DFT results

Within HSE, K1 O3 Pd1 Sm1(1 0 0) [C2/m, No. 12] (film thickness 6.3 Å) is found to have a magnetic moment of 0.83 μ_B/atom.
Al2 In1 Zr1(1 0 0) [I$\bar{4}$m2, No. 119] (film thickness 6.0 Å) was studied in r²SCAN, where its mean nearest-neighbor separation equals 2.824 Å, its distance between the top and bottom atomic planes of the slab equals 4.400 Å and its shortest interatomic distance equals 2.781 Å.
Within r²SCAN, Ag1 Cu5 Ni1 [R3m, No. 160] is found to have a magnetic moment of 0.05 μ_B/atom.
A (010) film of MgCd4Se5 (about 9 Å thick ({110} on the underlying cubic axes), with Te for the outermost Se) was studied in r²SCAN, where its EA equals 3.72 eV.